Calculated properties

MACE-MPA-0 (machine-learned potential) predicts that HfMoN2 [Pmmn] has a volume of 11 Å³/atom. PBE gives Ga4SbN3 [P-43m] a calculated band gap of 0.0 eV.